Formula	Symmetry	System	Theory	Remark	Substitution energy [eV]
ordered PbS₀.₅Se₀.₅	R3̄m	point defect P_S, sublattice concentration 1/7	LAK	doubtful: it includes the strain energy of another functional's geometry	2.48
ordered W₀.₂₅Mo₀.₇₅S₂	Imm2	point defect Sb_Mo (site 2 of 2), sublattice concentration 1/6	PBE+D3(BJ)	-	5.46
MoHfAs₂	Imm2	point defect Sb_As (next to 2 Hf and 4 Mo), sublattice concentration 1/18	DFT (r2SCAN)	doubtful: it includes the strain energy of another functional's geometry	1.09
CuAu-ordered In₀.₅Ga₀.₅P	-	point defect Mg_In, sublattice concentration 1/8	PET-OMat-S (machine-learned potential)	-	-0.22
ordered Hf₀.₅Zr₀.₅C	R3̄m	point defect O_C, sublattice concentration 1/14	DFT (PBEsol)	doubtful	-4.40
ordered ZnTe₀.₂₅Se₀.₇₅	P4̄3m	point defect P_Te, sublattice concentration 1/4	DFT (PBEsol)	doubtful: it includes the strain energy of another functional's geometry	1.02
GeSi₅C₅Sn	R3	point defect P_Si (site 2 of 3), sublattice concentration 1/10	DFT (PBE)	-	1.02
Te₅Se	C2	point defect Sb_Se, sublattice concentration 1/6	DFT (r2SCAN)	-	0.22
CaF2-type CoSi₂	-	point defect Ni_Co, sublattice concentration 1/8	DFT (PBEsol)	-	0.03
Pb₂Mo	P3₁12	point defect In_Pb, sublattice concentration 1/18	DFT (PBEsol)	-	-0.73
LiNbO3-type FeTiO₃	-	point defect Pb_Ti, sublattice concentration 1/8	DFT (PBE)	-	5.90
BaSi₆N₈O	Cm	point defect Al_Si (next to 3 N and 1 O), sublattice concentration 1/12	DFT-LDA	doubtful: it includes the strain energy of another functional's geometry	1.67
PdPtTe₄	P3̄m1	point defect Br_Te (next to 3 Pt), sublattice concentration 1/16	PET-OMAD-S (machine-learned potential)	-	0.41
Pt₂NaSe₃	P6₃mc	point defect As_Se (site 2 of 2), sublattice concentration 1/12	DFT (PBEsol)	-	0.94
MoWSSe₃	P3m1	point defect P_Se (site 2 of 3), sublattice concentration 1/12	PBE+D3(BJ)	-	1.09
AgBa₂Sb	Fm3̄m	point defect Si_Sb, sublattice concentration 1/8	MACE-MPA-0 (machine-learned potential)	-	1.77